{"formula": "(010) LaNiGa2 surface", "sg": "#63", "xc": "PET-MAD", "transition-state energy for NH3 dissociation (MLIP energies and geometries) [eV]": -0.25, "MLIP molecular adsorption energy of NH3 (MLIP-relaxed structures) [eV]": -0.80, "co-adsorption energy of neighbouring NH3 fragments from a machine-learning interatomic potential at its own optimised geometries [eV]": -1.64}